amorphous 2:2:1 indium-gallium-zinc oxide, Ga atom (bonded to 5 O; 3.63 Å from the defect) at interstitial H (charge -1; as H on metal; nearest metals Ga at 1.7 Å, Zn at 1.7 Å, In at 3.0 Å, Ga at 3.0 Å and In at 3.2 Å) / r2SCAN (remark: not checked against measurements; a learned potential made the glass; usually not the lowest form at this charge; includes a lasting rearrangement of the glass; without the cell's charged background, about 0.2 eV higher per unit of positive charge; with the core hole its sign may differ) / Ga 1s XPS binding energy shift (initial-state approximation) referenced to the mean of all Ga sites in the defect-free film -0.15 eV / initial-state ΔBE(Ga 1s) vs. the same atom without the defect 0.06 eV
a-Al₂O₃-coated a-SiO₂, O atom (bonded to 3 Al at 1.72 to 1.83 Å; 4.7 Å into the amorphous Al2O3 from the interface) in a stack / r2SCAN ΔSCF on HSE06 geometries (remark: atoms' shifts narrowly missed their lab check; one small model of the interface) / O 1s XPS peak shift towards higher binding energy from the average position inside the amorphous Al₂O₃ -0.61 eV
reaction Ti(NH2)(Cp)* + H* → Ti(NH2)* + CpH* on N/Ti-terminated TiN(100) / harmonic transition-state theory on rev-vdW-DF2 (remark: this method missed its lab check on barriers; only an estimate, as no saddle converged) / log10 k_b (s⁻¹ per site, unit coverages) at 300 °C 12.1
Si-Si bond cleavage in SiH₂(OH)-SiH₃ (a cluster model of silicon) by HF₂⁻ in aqueous solution, 3 added explicit waters, c(etchant) = 1 mol/L, along the associative path / ωB97M-V/SMD//B3LYP-D4 (remark: this method missed its lab check) / Gibbs free energy of the reactant complex relative to the separated reactants at 25 °C 20.1 kJ/mol / free energy of the Si–F bond-forming transition state TS1 relative to the isolated reactants at 25 °C 52.3 kJ/mol / Gibbs free energy of the first intermediate (adduct) relative to the separated reactants at 25 °C 31.0 kJ/mol / ΔG‡ of TS2 (Si–Si scission, 25 °C) measured from the separated reactants 60.1 kJ/mol / Gibbs energy of the 2nd intermediate with respect to the infinitely separated reactants at 25 °C (bond ruptured, new group attached to the centre) 50.8 kJ/mol / relative Gibbs energy of the third transition state (hydrogen transfer, 25 °C, separated reactants = 0) 53.4 kJ/mol
gaseous Hf(SMe)3, name: tris(methanethiolato)hafnium / ωB97M-V//ωB97X-D3(BJ) (remark: not checked against measurements) / ionization energy (adiabatic, cation rearranged) 6.16 eV
O-covered Mo(110) (0.50 ML, threefold sites, 2×1), N atom (bonded to 2 C and Zr; one of 2 alike) of intact adsorbed Zr(NMe2)4, adsorbed at a surface density of 0.89 × 10¹⁴ per cm² / r2SCAN ΔSCF on r2SCAN+rVV10 geometries (remark: its lab check passed, but had no case like this; partly dissociated, with a bond stretched by over 18%; the hole is probably overscreened in this small cell) / N 1s binding energy (referenced to the Fermi level, calibrated to one measured line) 397.99 eV
germanium-doped monoclinic ZrO₂, S.G. P21/c, 6.25% cation-site doping, 3.12% of O sites vacant and uncompensated, fully relaxed Zr₃₀Ge₂O₆₂ supercell, one special quasi-random structure / PBEsol (remark: not checked against measurements) / direction-averaged clamped-strain static permittivity 21.3 / average ion-clamped dielectric constant ε_∞ 5.43 / ε_min^S (static, smallest principal value) 18.4 / intermediate principal component of the static permittivity tensor (clamped) 22.0 / largest principal static dielectric constant at fixed strain 23.4
AlMe2Cl adsorbed on Si(110) with one H on each top Si atom, non-dissociative adsorption, θ = 0.80 nm⁻² / r2SCAN+rVV10 / shortest bond from adsorbate Al to surface H 2.06 Å / largest change in d(Al–Cl) from the free to the adsorbed molecule 0.023 Å